Computed values

Compound, Space group, Case, Method, Remark, Result
amorphous Al2O3 with 7.2 OH per nm², -, "N atom (in C12H33HfN4; bonded to 2 C and Hf; one of 3 alike) of reacted Hf(NEtMe)4 (turned into C12H33HfN4 (with H from the slab, on O)), coverage 0.45 per nm²", PBEsol ΔSCF on r2SCAN+rVV10 geometries, "not checked against measurements; one small patch, and a learned potential made the glass; the surface is metastable, as it has a lower form; other products may be lower", N 1s CLS (reference: N bound to 2 C and 1 Hf in gas-phase TEMAHf) 0.11 eV
beta-silicon nitride, #176, "C substituting for N (C_N), charge -1, on the N site with 3 Si at 1.73 to 1.74 Å, atom: N with 3 Si at 1.71 to 1.75 Å, 2.8 Å from the defect", HSE06 ΔSCF on r2SCAN geometries, such values missed their lab check, N 1s XPS chemical shift vs. the equivalent site in the defect-free crystal -0.78 eV; N 1s core-level binding energy shift relative to the average over N sites in the perfect crystal -1.09 eV
amorphous InGaZnO4 with 6.9 OH per nm², -, "N atom (bonded to 3 H, and to Ga of the surface; donating an H bond to O) of intact adsorbed NH3, coverage 0.86 per nm²", r2SCAN ΔSCF on r2SCAN+rVV10 geometries, "not checked against measurements; one small patch, and a learned potential made the glass; the surface is metastable, as it has a lower form", "N 1s XPS peak shift in binding energy, referenced to N with 3 bonded H neighbours in NH3 vapour -0.16 eV; N 1s BE shift, initial-state part (reference: N bonded to 3 H in gas-phase NH3) 1.84 eV; final-state contribution to the N 1s core-level shift relative to N bonded to 3 H in gas-phase NH3 -2.00 eV"
bare hexagonal La2O3(0001), -, "N atom (in C2H6N; bonded to 2 C, and to 2 La of the surface) of the adsorbed product of the step SiMe3(NMe2) → SiMe3* + NMe2*, coverage 0.83 per nm²", HSE06 ΔSCF on r2SCAN+rVV10 geometries, "not checked against measurements; the product may have lower forms; a little less sure, as it converged slowly", XPS chemical shift of N 1s with respect to N bonded to 2 C and one Si in gaseous (dimethylamino)trimethylsilane -2.12 eV
amorphous SiO2 with 4.1 OH per nm², -, "N atom (in C8H18MoN2; bonded to C and Mo; one of 2 alike) of the adsorbed product of the step O-H* + O-Mo(NtBu)2(NMe2)* → (O)2Mo(NtBu)2* + HNMe2 (earlier: Mo(NtBu)2(NMe2)2 binds at O-H and loses NMe2 as HNMe2), coverage 0.69 per nm²", r2SCAN ΔSCF on r2SCAN+rVV10 geometries, "not checked against measurements; one small patch, and a learned potential made the glass; the surface is metastable, as it has a lower form; the product may have lower forms", core-level N 1s binding-energy shift (relative to N bonded to C and Mo in gaseous Mo(NtBu)2(NMe2)2) 1.11 eV; initial-state part of the N 1s shift (relative to N bonded to C and Mo in gaseous Mo(NtBu)2(NMe2)2) 1.53 eV; final-state (screening) part of the N 1s shift (relative to N bonded to C and Mo in gaseous Mo(NtBu)2(NMe2)2) -0.42 eV
4H-SiC, P63mc, "Cl on C's site next to N on C's site, 4H polytype, charge 0, on the C site with 4 Si at 1.88 to 1.90 Å, atom: N with 3 Si at 1.74 to 1.78 Å, part of the defect", r2SCAN ΔSCF, such values missed their lab check, N 1s core-level binding energy shift relative to substitutional N on the C site in charge state +1 -2.02 eV; N 1s initial-state CLS vs. N_C (q = +1) -2.02 eV; final-state screening term in ΔEB(N 1s) relative to N_C(q = +1) 0.00 eV
gallium nitride (GaN), -, "Zr substituting for Ga (Zr_Ga), charge +1, atom: N with 4 Ga at 1.96 to 1.99 Å, 3.1 Å from the defect", HSE06 ΔSCF on r2SCAN geometries, such values missed their lab check, change in nitrogen 1s binding energy from its perfect-crystal value 0.53 eV
"bare Si(100), with buckled dimers (p(2×2))", -, "N atom (bonded to 2 H and C, and to Si of the surface) of intact adsorbed aniline, coverage 0.85 per nm²", r2SCAN ΔSCF on r2SCAN+rVV10 geometries, not checked against measurements, N 1s XPS chemical shift vs. N bonded to 2 H and C in gas-phase aniline (C6H5NH2) 1.29 eV; initial-state part of the N 1s shift (relative to N bonded to 2 H and C in gaseous aniline) 3.57 eV; final-state (screening) part of the N 1s shift (relative to N bonded to 2 H and C in gaseous aniline) -2.28 eV